First-principles data

GGA-PBEsol run on Ru adatom on Ru(0001) at a B step with a triangular microfacet and Sn at every third edge site (remark: the same calculation in r2SCAN+rVV10 missed its lab check on barriers; functionals disagree on its spin; the added element's arrangement is assumed) finished: hopping barrier on the upper terrace = 0.914 eV, hopping barrier along the step's foot = 1.179 eV, barrier for descending the step by a hop, from its upper edge = 0.875 eV, Ehrlich-Schwoebel barrier by a hop (descent saddle less terrace saddle) = 0.395 eV, barrier for descending the step by exchange, from its upper edge = 0.281 eV, Ehrlich-Schwoebel barrier by exchange (descent saddle less terrace saddle) = -0.198 eV
r²SCAN+rVV10 run on one Ir adatom at the triangular-microfaceted B step of the Co(0001) surface (remark: this method missed its lab check on barriers; the adatom is metastable, as it's lower once it enters or rearranges the surface; it may sink or react before it hops) finished: hopping barrier on the upper terrace = 0.013 eV, hopping barrier along the step's foot = 0.466 eV
GGA-PBEsol run on single Ir adatom at an Al-substituted B-type step of Ir(111), with every second edge atom replaced by Al (remark: the same calculation in r2SCAN+rVV10 missed its lab check on barriers; the adatom is metastable, as it's lower once it enters or rearranges the surface; the added element's arrangement is assumed) finished: hopping barrier on the upper terrace = 0.332 eV, hopping barrier along the step's foot = 0.850 eV, barrier for descending the step by a hop, from its upper edge = 0.853 eV, Ehrlich-Schwoebel barrier by a hop (descent saddle less terrace saddle) = 0.069 eV, barrier for descending the step by exchange, from its upper edge = 0.039 eV, Ehrlich-Schwoebel barrier by exchange (descent saddle less terrace saddle) = -0.745 eV
RPBE run on isolated Cu adatom at an Ta-alloyed close-packed step edge on Cu(100) (Ta in alternate edge sites) (remark: the same calculation in r2SCAN+rVV10 missed its lab check on barriers; the added element's arrangement is assumed) finished: hopping barrier on the upper terrace = 0.557 eV, hopping barrier along the step's foot = 0.131 eV, barrier for descending the step by a hop, from its upper edge = 0.469 eV, Ehrlich-Schwoebel barrier by a hop (descent saddle less terrace saddle) = -0.406 eV, barrier for descending the step by exchange, from its upper edge = 0.144 eV, Ehrlich-Schwoebel barrier by exchange (descent saddle less terrace saddle) = -0.731 eV